{"formula": "NaCl", "sg": "Fm-3m", "case": "on the lattice of NaBr", "xc": "HSE06@PBE", "calculated energy gap [eV]": 5.7, "measured": "unstrained NaCl (phase not stated): band gap 9.0 eV (84 K)"}